Calculations on LaScF6(100) surface (space group Fm-3m) (terminated by F over LaScF4) with r²SCAN yield a surface formation energy of 0.53 J/m^2.

With r²SCAN, we obtain for Ta5Se8(20-1) surface (space group C2/m) (terminated by half a plane of Ta over Se) a surface formation energy of 0.64 J/m^2.

Calculations on the (010) surface of Sc5As4Te (space group Immm) (ending in Sc5As4Te over Sc5As4Te) with r²SCAN yield a surface formation energy of 0.59 J/m^2.

Calculations on LiHSO4(011) surface (space group P2_1/c) (terminated by HO over O) with r²SCAN+rVV10 yield a surface formation energy of 0.36 J/m^2.

With r²SCAN, we obtain for Ca2TiO4(001) surface (space group Fddd) (terminated by 2 O over Ca2Ti) a surface formation energy of 0.89 J/m^2.

With r²SCAN+U, we obtain for the (111) surface of β-Ni2As2O7 (space group C2/m) (ending in O over O and Ni) a surface formation energy of 0.75 J/m^2.

With r²SCAN, we obtain for LiN3(11-1) surface (space group C2/m) (terminated by N over LiN) a surface formation energy of 0.16 J/m^2.

With r²SCAN+rVV10, we obtain for C5H10CuO6(100) surface (space group P2_1) (terminated by H (out of CuH2) over O (out of CO), H (out of HO), O (out of HO), HO, C (out of CO), O, H, CuH (out of CuH2) and H) a surface formation energy of 0.36 J/m^2.

With r²SCAN, we obtain for the (110) surface of NaNpO2(CO3) (space group Pmn2_1) (terminated by O over half a plane of Np2O4, C, O and O) a surface formation energy of 0.54 J/m^2.

Calculations on the (100) surface of RbNaO (space group P4/nmm) (ending in half a plane of RbNaO over RbNaO) with r²SCAN yield a surface formation energy of 0.48 J/m^2.

With r²SCAN, we obtain for BaPt2Sn2(100) surface (space group P2_1/m) (terminated by Sn over Pt) a surface formation energy of 0.78 J/m^2.

Calculations on the (10-12) surface of MgIrAsO6 (space group P-31c) (ending in 2 O over O) with r²SCAN yield a surface formation energy of 0.92 J/m^2.

With r²SCAN, we obtain for InF2(100) surface (space group C2/c) (terminated by half a plane of In over F) a surface formation energy of 0.18 J/m^2.

Calculations on BaIn4(101) surface (space group I4/mmm) (terminated by half a plane of Ba over In) with r²SCAN yield a surface formation energy of 0.59 J/m^2.

Calculations on Y6TaO12(0001) surface (space group R-3) (terminated by 3 O over 3 O and 3 Y) with r²SCAN yield a surface formation energy of 0.90 J/m^2.

Calculations on LaAuSe2(110) surface (space group Pbcm) (terminated by Se over La) with r²SCAN+rVV10 yield a surface formation energy of 0.67 J/m^2.

With r²SCAN, we obtain for La3AlC(111) surface (space group Pm-3m) (terminated by half a plane of C over La3Al) a surface formation energy of 0.82 J/m^2.

With r²SCAN, we obtain for ZnRuO4(110) surface (space group P2/c) (terminated by O over O) a surface formation energy of 0.66 J/m^2.

With r²SCAN, we obtain for ZrSiO4(100) surface (space group I4_1/amd) (terminated by O over ZrSiO2) a surface formation energy of 1.08 J/m^2.

Calculations on PtB(112) surface (space group I4/mmm) (terminated by B over 2 Pt) with r²SCAN yield a surface formation energy of 1.73 J/m^2.

With r²SCAN, we obtain for Ba4HfO6(11-20) surface (space group R-3c) (terminated by 2 Ba over 2 O) a surface formation energy of 0.68 J/m^2.

With r²SCAN+U, we obtain for the (100) surface of SrCoF5 (space group C2/c) (ending in F over F and SrCoF) a surface formation energy of 0.41 J/m^2.

Calculations on Mg7Sn(114) surface (space group I4/mmm) (terminated by Mg7Sn over Mg7Sn) with r²SCAN yield a surface formation energy of 0.57 J/m^2.

Calculations on BaNi(SO4)2(110) surface (space group C2/m) (terminated by O over S, O and 2 O) with r²SCAN+U yield a surface formation energy of 0.68 J/m^2.

Calculations on the (01-12) surface of GaVO2 (space group R-3m) (ending in O over GaV) with r²SCAN yield a surface formation energy of 1.08 J/m^2.

With r²SCAN+rVV10, we obtain for the (210) surface of maslovite (BiPtTe) (terminated by half a plane of Pt over BiTe) a surface formation energy of 0.67 J/m^2.

With r²SCAN, we obtain for YGe(001) surface (space group I4_1/amd) (terminated by Y over Ge) a surface formation energy of 0.97 J/m^2.

With r²SCAN, we obtain for ZrMn4Al8(110) surface (space group I4/mmm) (terminated by half a plane of Mn over 2 Al) a surface formation energy of 1.81 J/m^2.

Calculations on cubic Sr2MgWO6(100) surface (terminated by half a plane of Sr2O2 over MgWO4) with r²SCAN yield a surface formation energy of 1.42 J/m^2.

Calculations on Mg2CoRh5B2(110) surface (space group P4/mbm) (terminated by half a plane of Co over MgRh2) with r²SCAN yield a surface formation energy of 2.09 J/m^2.

With r²SCAN+rVV10, we obtain for C8H6Br2CdN4(011) surface (space group Cmcm) (terminated by 2 H over 4 H) a surface formation energy of 0.20 J/m^2.

Calculations on the (110) surface of CaMgGe2O6 (space group C2/c) (ending in O over Ca) with r²SCAN yield a surface formation energy of 0.82 J/m^2.